We ran r2SCAN on an O atom (bonded to 2 In and 2 Zn; 2.79 Å from the defect) at interstitial H (charge -1; as H on metal; nearest metals Zn at 1.6 Å, Zn at 1.8 Å, Zn at 3.0 Å, Zn at 3.6 Å and Ga at 3.7 Å) in a-In–Ga–Zn–O with cation ratio In:Ga:Zn = 3:1:2 (remark: not checked against measurements; a learned potential made the glass; usually not the lowest form at this charge; includes a lasting rearrangement of the glass; without the cell's charged background, about 0.2 eV higher per unit of positive charge; with the core hole its sign may differ) and found that its initial-state O 1s binding energy relative to the average for oxygen in the defect-free film is -0.17 eV and its O 1s binding energy shift in the initial-state approximation, relative to the same atom without the defect is -0.21 eV.

We ran r²SCAN on HSE06 geometries on the Ge_Zr–Ge_Zr complex in monoclinic ZrO₂ (charge +1, spin 1/2, about Ci symmetry, nucleus: Zr with 7 O at 2.04 to 2.29 Å, 4.81 Å from the atom with the most spin, mean of 2 alike) (remark: the isotropic part lacks core polarization; in a test radical the isotropic part was over 25% off the all-electron value) and found that its Zr-91 spin-dipolar hyperfine constant A_dip (A∥ = A_iso + 2A_dip) is -0.02 MHz.

We ran HSE06 on r²SCAN geometries on Si-substituted GaSb (F-43m, Ga-site dopant fraction 6.25%, dopant concentration 1.1×10²¹ cm⁻³) (periodic impurity array (q = 0), undoped r2SCAN+rVV10 latt. params., w/o SOC) (remark: not checked against measurements) and found that its zone-folding-corrected Fermi velocity ratio v_F(doped)/v_F(undoped band) is 1, its spectral weight of the band crossing E_F after unfolding is 85 %, its site-projected band weight on Si (Fermi surface) is 7.1 % and its projected weight of the undoped band on the atom to be replaced, at the Fermi surface is 2.9 %.

We ran DD-r²SCAN on the Gaᵢ–Mg_Ga complex in beta-Ga₂O₃ (charge-state-specific ground-state geometry) (remark: not checked against measurements) and found that its lowest principal value of the elastic dipole tensor for q = +2, E_F = E_VBM (positive = expansive) is 3.9 eV, its middle eigenvalue of the elastic dipole tensor, charge state +2, E_F at the valence band maximum (positive for lattice expansion) is 12.8 eV and its maximum principal elastic dipole, charge +2, E_F − E_VBM = 0 (positive for expansion) is 23.2 eV.

When the reaction SiH3CH3* → SiH2CH3* + H* on Si-terminated MnP-type RhSi(011) (axes b < a < c) precovered with 8.8 CH3 per nm² (1.58 nm² cell) is calculated with harmonic transition-state theory on r²SCAN+rVV10//rev-vdW-DF2 (remark: the same calculation in rev-vdW-DF2 missed its lab check on clean surfaces' barriers; the layer rearranges into a lower form than its reference; the layer has a lower arrangement that the search missed; the barrier may be too high, as the path starts above the reactants' lowest state; counts from the reactant's rearranged layer; the top may be too high, as its layer is in a higher form than the reactant's; the search may have missed a lower arrangement of the layer), the 200 °C forward rate constant, log10(k/s⁻¹) is -3.0, the 300 °C forward rate constant, log10(k/s⁻¹) is -0.8 and the 400 °C forward rate constant, log10(k/s⁻¹) is 0.8.

When a free-standing (001) film of 6 cation layers cut from polar orthorhombic (Pca21) Hf0.5Zr0.5O2 (polar axis c, Hf and Zr in alternate planes, 1×2 cell, with 2 × (OH⁻ added on the positive face and H⁺ added on the negative face), doped with 1 Be for Hf and 1 O vacancy per 53 Å² cell, dopants in the middle layers) is calculated with r²SCAN+rVV10 (remark: not checked against measurements; the doped film is only metastable; includes a rearrangement of a face; sensitive to the arrangement of H; its sign can depend on which middle layer the dopants took), the change in the vacuum level difference across the slab relative to the undoped slab (positively polarised face minus negatively polarised face) is 0.76 eV.

When the reaction IrF6* + H* → IrF5* + HF* on Si-terminated IrSi(011) (axes b < a < c) precovered with 10.2 H per nm² (1.57 nm² cell) is calculated with rev-vdW-DF2 (remark: the barrier may be too low, as DFT didn't follow the whole path; DFT didn't follow the whole path; further bonds break past the saddle), the breaking Ir-F bond distance at the TS is 2.82 Å, the forming F-H bond distance at the TS is 0.96 Å, the imaginary frequency of the transition state (magnitude, rigid slab) is 146 cm⁻¹, the net atomic Bader charges summed over the adsorbate in the transition state is -1.73 e and the ZPE(TS) − ZPE(reactant state) is 0.00 eV.

We ran HSE06 on the La_Hf–F_O complex in monoclinic HfO₂ (No. 14) (charge -1, spin 1/2, on the O site with 3 Hf at a mean 2.08 Å, about C1 symmetry, nucleus: La with 6 O at 2.22 to 2.43 Å and 1 F at 2.34 Å, part of the defect, 4.23 Å from the atom with the most spin) (remark: this charge is never the stable one) and found that its N↑ − N↓ in the atom's Voronoi cell is 0.000 electrons.

When the aqueous cleavage of the Si-N bond of Si(NH2)3-NH2 (a cluster model of silicon nitride) by H3PO4 (2 further explicit waters, etchant at 1 mol/L, associative path) is calculated with ωB97M-V/SMD//B3LYP-D4 (remark: this method missed its lab check; ωB97M-V's Si-N barriers are far below those from measured etch rates), the activation free energy at 25 °C (largest rise from the reactants or any earlier minimum) is 44.7 kJ/mol and the per-bond log10 TST rate (rate in s⁻¹) for 1 M etchant at T = 25 °C is 5.0.

When vacancy-mediated migration of Pt in VN (No. 187) (replacing vanadium, with a vanadium-site vacancy as its partner) is calculated with r2SCAN (remark: this method missed its lab check; a structure wasn't relaxed in its final electronic state), the activation energy of diffusion at a fixed vacancy concentration is 1.89 eV.

We ran DD-PBE0 on HSE06 geometries on a Tc_Al center in sapphire (Al₂O₃) (charge +1, spin 3/2, about C3 symmetry, nucleus: Al with 6 O at 1.82 to 2.05 Å, 2.72 Å from the atom with the most spin) and found that its ²⁷Al nuclear quadrupole coupling constant (NQCC) is 6.19 MHz and its N↑ − N↓ in the atom's Voronoi cell is 0.001 electrons.

When interstitial H near the amorphous SiO₂/β-Ga₂O₃(-201) interface (5.2 Å into the β-Ga2O3 from interface 2, bonded to 1 O at charge +1, bonded to 2 Ga at charge -1) is calculated with HSE06 (remark: one site in one model; shallow levels aren't counted; its depth differs with its charge), the ground-state charge q at the p-type limit (E_F = VBM) of β-Ga₂O₃ is 1 e and the stable defect charge with Fermi energy at the conduction band bottom of β-Ga₂O₃ is -1 e.

We ran r²SCAN+rVV10 on monoclinic (P21/c) Hf0.5Zr0.5O2 with Sr on 3.12% of the cation sites and compensating vacancies on 1.56% of the O sites (clamped to the polar phase's (111) plane at -1% biaxial strain, in its own lowest orientation, one quasi-random Zr16Hf15SrO63 cell) (remark: not checked against measurements; the monoclinic phase is strongly distorted) and found that its energy relative to the polar o-phase (Pca2_1) film is 38.7 meV per formula unit.

When Be-doped monoclinic ZrO₂ (P21/c) with Be on 3.12% of cation sites and charge-compensating vacancies on 1.56% of O sites (on a (001) polar-phase template at -2% epitaxial strain, in its own energetically favored orientation, one Zr₃₁BeO₆₃ quasirandom configuration) is calculated with HSE06 on r²SCAN+rVV10 geometries (remark: not checked against measurements), the energy relative to the polar o-phase (Pca2_1) film is -63.7 meV per formula unit.

When F-43m GaP containing 3.9×10²⁰ cm⁻³ of Se_P defects (1.56% of P sites) (periodic dopants in charge state q = 0, undoped lattice parameters from r2SCAN, w/o SOC) is calculated with r2SCAN (remark: not checked against measurements), the E_V(doped) − E_V(undoped) with the host cores aligned is -0.027 eV, the spectral weight retained by the valence band edge is 99 %, the Se character at the top of the valence band is 0.7 %, the doping-induced conduction band edge shift (aligned at the host cores) is -0.038 eV, the unfolded spectral weight of the conduction band minimum is 93 % and the Se contribution to the conduction band minimum is 2.1 %.

When a C atom (in C5H7CuO2; bonded to 3 H and C; one of 2 alike) of the adsorbed product of the step O-H* + Cu(acac)2 → O-Cu(acac)* + Hacac on α-cristobalite SiO₂(101) with 4.9 Q³ silanols/nm² (surface concentration Γ = 0.61 nm⁻²) is calculated with PBEsol ΔSCF on r²SCAN+rVV10 geometries (remark: its lab check passed, but had no case like this; the product may have lower forms), the C 1s core-level binding energy (CLBE, from the surface's pre-adsorption vacuum level, aligned to one measured peak) is 290.86 eV.

When the V_Al–Mg_Al complex in AlN (spin-polarized, total moment 3 μB at charge state -1 and 2 μB at charge state -2) is calculated with r²SCAN + one-dimensional multiphonon theory with HSE06 coupling (remark: the spin is unsure; the pair isn't bound at some charges; from an extrapolated curve; other routes probably dominate; such values missed their lab check badly, and real capture can be far faster), the hole capture cross-section σ_p at 300 K via direct multiphonon emission, defect charge q = -2 before capture is 3.8e-20 cm².

We ran PBEsol on rescaled r²SCAN geometries on cleavage along the (110) plane of CeO₂ (No. 225) (fluorite structure, cleaved between atomic layers 1.92 Å apart, both surfaces terminated by Ce and O) (remark: not checked against measurements) and found that its rigid decohesion energy (sum over both surfaces, no relaxation) is 2.81 J m-2 and its ideal cleavage strength (rigid separation, estimated at the opening where the r2SCAN stress peaks) is 20.2 GPa.

We ran harmonic transition-state theory on optB88-vdW//rev-vdW-DF2 on the fragmentation of adsorbed SiIOH into OH and SiI adspecies on Si-terminated t-MoSi₂(112) (remark: the same calculation in rev-vdW-DF2 missed its lab check on barriers) and found that its 200 °C forward rate constant, log10(k/s⁻¹) is 8.2, its 300 °C forward rate constant, log10(k/s⁻¹) is 8.9 and its 400 °C forward rate constant, log10(k/s⁻¹) is 9.5.

When SiCl₃OCH(CH₂N(CH₃)₂)(CH₃)/NiSi(010) (Ni/Si-terminated, b < a < c) is calculated with detailed balance with unit sticking on rev-vdW-DF2 (remark: this method missed its lab check on binding energies; the surface itself rearranges), the lg(k_des/s⁻¹) at T = 200 °C is 4.5, the lg(k_des/s⁻¹) at T = 300 °C is 7.0 and the lg(k_des/s⁻¹) at T = 400 °C is 8.7.

When the band of the rock of CH3 bonded to Sn (the lower in wavenumber of 2 such; 2 modes per cell) at the reacting site after the step O-SnMe3* + H2O → O-SnMe2(OH)* + CH4 (earlier: SnMe4 binds at O-H and loses Me as CH4) on amorphous InGaZnO₄ surface model (OH coverage = 6.9 nm⁻²) (slab model with a cell area of 1.2 nm²) is calculated with r²SCAN+rVV10 (remark: such values missed their lab check in r2SCAN+rVV10; one small patch, and a learned potential made the glass; the product may have lower forms), the harmonic band position averaged over modes with intensities as weights is 748 cm⁻¹ and the harmonic band position after H → D exchange is 561 cm⁻¹.

We ran PBE0-D3(BJ)/SMD//B3LYP-D4 on the aqueous cleavage of the In-O bond of In(OH)2(H2O)-OZn(OH)(H2O)2 (a cluster model of an oxide of In, Ga, Zn or Sn, such as IGZO or ITO) by water (3 extra explicit H2O, pure water, hydrolysis reaction) (remark: this method missed its lab check; the change with temperature is unreliable; the metal has fewer neighbors than in many solids, so may react far more easily than its film; the metal may hold too few waters; ωB97M-V's barriers on metals are below measured ones; forms with a further bridge, which can be much lower, were left out) and found that its log10 of the Eyring rate constant per bond (s⁻¹) in pure water at 80 °C is 6.8 and its log10 of the Eyring rate constant per bond (s⁻¹) in pure water at 160 °C is 6.8.

When a Clᵢ center in rhombohedral Bi₂Se₃ is calculated with DD-RSH-CAM (remark: a lower state may be missing; the guest may have taken a host atom's site; this method missed its lab check), the lowest stable net charge is -1 e.

We ran r²SCAN+rVV10//rev-vdW-DF2 on the dissociation of adsorbed SiCl₄ into adsorbed SiCl₃ and Cl on the Br-covered, Si-terminated TaSi₂(10-12) surface (6.5 Br nm⁻²) (periodic surface cell of 1.53 square nanometres) (remark: the same calculation in rev-vdW-DF2 missed its lab check on clean surfaces' barriers; the barrier may be too high, as the path starts above the reactants' lowest state; the layer rearranges into a higher form than its reference, and a lower one may exist; DFT didn't follow the whole path) and found that its energy barrier for the surface reaction from the adsorbed initial state is 2.54 eV, its apparent activation energy relative to the gas-phase reactant is 2.15 eV and its transition-state destabilization relative to the clean surface, both energies referenced to the gas (positive = less stable) is 1.99 eV.

When an In atom (bonded to 6 O at 2.09 to 2.40 Å) in a-InGaO (In:Ga = 3:1) (defect-free quenched configuration #7) is calculated with HSE06 on r²SCAN geometries (remark: such values missed their lab check, which had only other elements; a learned potential made the glass; the sign means little, as η is near 1), the ¹¹⁵In nuclear quadrupole coupling constant (C_Q) is -251 MHz.

When Al(N(CH3)2)3 adsorbed on Al-terminated RuAl(100) precovered with 1.9 dmbd per nm² (1.61 nm² cell, dmbd: 2,3-dimethylbutadiene) is calculated with rev-vdW-DF2, the r(Al–N) within the adsorbate is 1.79 Å and the r(C–N) within the adsorbate is 1.45 Å.

We ran RPBE//rev-vdW-DF2 on MoOCl₄ on the (321) surface of molybdenum precovered with 7.2 CH₃ species per nm² (periodic surface cell of 1.11 square nanometres) (remark: the same calculation in rev-vdW-DF2 missed its lab check on clean surfaces; the layer rearranges into a higher form than its reference, and a lower one may exist; the search may have missed a lower arrangement of the layer) and found that its ΔE_ads (negative for stable adsorption) is 0.18 eV.

We ran optB88-vdW//rev-vdW-DF2 on SiH₂I on the Co/Si-terminated (100) surface of CoSi at an initial CH₂CHCH₂ coverage of 3.4 nm⁻² (periodic surface cell of 1.17 square nanometres) (remark: the same calculation in rev-vdW-DF2 missed its lab check on clean surfaces; the layer rearranges into a higher form than its reference, and a lower one may exist) and found that its formation energy referenced to gas-phase SiH₄, HI and H₂ is -1.98 eV and its coverage-induced change in adsorption energy from the clean surface (positive if weaker) is 0.56 eV.

When a Zn atom (bonded to 5 O; 3.62 Å from the defect) at an O vacancy holding one H (charge -1; as H on metal; the missing O was bonded to 1 Ga and 3 Zn; nearest metals Ga at 1.7 Å, Zn at 1.9 Å, Zn at 2.1 Å, Zn at 2.3 Å and Ga at 3.5 Å) in a-GaZnO (Ga:Zn = 1:2) is calculated with LAK on r²SCAN geometries (remark: such values missed their lab check; a learned potential made the glass; metals trap two of the electrons, and in HSE06 such forms are almost never as stable as charge +1), the QCC C_Q for Zn-67 is -12.3 MHz.

We ran r2SCAN on F at the coincidence interface of Cu(001) with TiN(001) (substituting on the most compressed Cu site, one solute atom per 0.83 nm², matched at 13:9 surface cells, rotated by 33.7°, TiN strained by 1.5% and 1.5%) (remark: not checked against measurements; an idealized interface, with no sites tried inside the TiN) and found that its energy of the segregated solute minus that of the solute on a substitutional site in bulk Cu is -0.48 eV.

When a primary knock-on tellurium atom in Sb₂Te₃ (tetradymite, CN = 6 (Sb), 140-atom cell, T = 0 K, r2SCAN+rVV10 cell parameters, knock-on direction ≈3° off [11-20] and 45° off the line to a bonded neighbour, straight path missing the Te atom 4.3 Å ahead by 0.2 Å) is calculated with r²SCAN molecular dynamics, the maximum displacement of the primary knock-on atom after a recoil of 6.91 eV is 1.83 Å, the maximum displacement of the primary knock-on atom after a recoil of 9.95 eV is 2.21 Å, the maximum displacement of the primary knock-on atom after a recoil of 11.9 eV is 2.35 Å, the maximum displacement of the primary knock-on atom after a recoil of 14.3 eV is 2.49 Å, the maximum displacement of the primary knock-on atom after a recoil of 17.2 eV is 2.89 Å and the maximum displacement of the primary knock-on atom after a recoil of 20.6 eV is 3.67 Å.

When the V_C–Mg_C complex in C (No. 227) (charge -3, spin 1/2, about Ci symmetry, nucleus: C with 4 C at 1.53 to 1.55 Å, 2.43 Å from the atom with the most spin, mean of 2 alike) is calculated with DD-PBE0 on HSE06 geometries, the ¹³C Fermi contact term a is 11.0 MHz, the ¹³C anisotropic hyperfine parameter b (A∥ = a + 2b) is 1.70 MHz and the N↑ − N↓ in the atom's Voronoi cell is 0.012 electrons.